We ran HSE06 on Ta3O4 [P-1, #2] and found that its computed least direct gap is 2.12 eV. We ran r²SCAN on Nb2CuNaS4 [P2/m, #10] and found that its computed least direct gap is 0.97 eV. We ran r²SCAN+U on MoFeMg2O6 [R3, #146] and found that its computed least direct gap is 0.92 eV. We ran HSE06 on MgSiO3 post-perovskite and found that its computed least direct gap is 7.10 eV, its density is 4.12 g/cm³ and its energy above competing phases is 251 meV/atom. In the lab, MgSiO3 (enstatite, Pbca) shows a band gap of 8.8 eV (300 K, normal-incidence specular reflectance) and a density of 3.209 g/cm³ (298 K, given as specific gravity). When NbKBr6 [F-43m, #216] is calculated with HSE06, the computed least direct gap is 2.27 eV. We ran r²SCAN on AuAgCs2O2 [Imm2, #44] and found that its computed least direct gap is 1.74 eV. When PbZrB2O6 [R-3, #148] is calculated with HSE06, the computed least direct gap is 5.56 eV. When AcCrSrO4 [I4mm, #107] is calculated with r²SCAN+U, the computed least direct gap is 2.91 eV.